Computed values

compound	symmetry	system	theory	remark	formation energy E_f [eV]
W3S4Se2	Cm	neutral W-on-Se antisite (site 2 of 2), 27-atom cell, from the pure elements	DFT-r2SCAN	doubtful: it includes the strain energy of another functional's geometry	5.72
WSeTe	P63mc	neutral W antisite on the Te site (WTe), 24-atom cell, from the pure elements	PET-OMat-S (machine-learned potential)	doubtful: it includes the strain energy of another functional's geometry	4.35
MoReS2Te2	Imm2	neutral missing Te atom (VTe) (next to 2 Mo and 1 Re), 24-atom cell, from the pure elements	DFT-PBE	-	1.72
ordered Ta0.25Nb0.75P	C2	neutral missing P atom (VP) (site 3 of 3), 32-atom cell, from the pure elements	DFT-r2SCAN	-	4.48
ordered Hf0.75Zr0.25N	Pm-3m	neutral missing N atom (VN) (next to 4 Hf and 2 Zr), 32-atom cell, from the pure elements	DFT (LDA)	doubtful: it includes the strain energy of another functional's geometry	4.12
TaMoS4	-	neutral Ta-on-Mo antisite in a sheet, 36-atom cell, from the pure elements	DFT-r2SCAN	-	-0.74
W3MoSe7Te	Cm	neutral Se vacancy (site 3 of 7), 24-atom cell, from the pure elements	PET-OMat-S (machine-learned potential)	doubtful: it includes the strain energy of another functional's geometry	3.33
ordered Ge0.4Si0.6	Imm2	neutral missing Ge atom (VGe) (site 4 of 4), 30-atom cell, Ge-rich	DFT-PBEsol	doubtful: it includes the strain energy of another functional's geometry	3.22
ordered In0.5GaAl0.5O3	Cm	neutral missing O atom (VO) (next to 1 Ga), 30-atom cell, from the pure elements	DFT-PBE	-	3.57
ordered In0.5Ga0.5P0.5Sb0.5	Pmm2	neutral Ga antisite on the P site (GaP), under -1.6% of biaxial strain in the (001) plane (on the ordered crystal's own axes), 32-atom cell, from the pure elements	SevenNet-0 (machine-learned potential)	-	0.88
AgFeGa4Se8	C2	neutral Fe interstitial (Fe_i), 28-atom cell, from the pure elements	DFT-r2SCAN	doubtful: it includes the strain energy of another functional's geometry	-0.72
Li2AgIn2	R3m	neutral Li vacancy (8-fold site), 35-atom cell, from the pure elements	DFT-PBE	-	0.51
ordered ZrAs1.5P0.5	Pm	neutral missing As atom (VAs) (site 4 of 6), 24-atom cell, from the pure elements	DFT-PBE	-	2.36
HfNiSi	I-4m2	neutral missing Ni atom (VNi), under -0.75% of biaxial strain in the (001) plane (on the ordered crystal's own axes), 24-atom cell, from the pure elements	PBE+rVV10L	doubtful: it includes the strain energy of another functional's geometry	1.73
LaYTa2O8	P2	neutral Y antisite on the Ta site (YTa) (site 1 of 2), 24-atom cell, from the pure elements	MACE-MPA-0 (machine-learned potential)	-	3.46
Mg3CdHg5Zn3S12	P31m	neutral S vacancy (site 4 of 6), 24-atom cell, from the pure elements	DFT-PBEsol	-	1.66